Calculated properties

formula, symmetry, case, theory, remark, ΔE_sub [eV]
Ti3Mn8Al, P3m1, "vanadium-on-titanium substitution (next to 3 Al, 12 Mn and 1 Ti), on 1 of 9 sublattice sites", HSE06, "doubtful: the cells may differ in a second way, such as a distortion that only some of them made, so their differences needn't come from the stated change", 0.3
RbZnP, P-6m2, "Ge_P, on 1 of 12 sublattice sites", PBEsol+D3(BJ), doubtful: it includes the strain energy of another functional's geometry, 1.7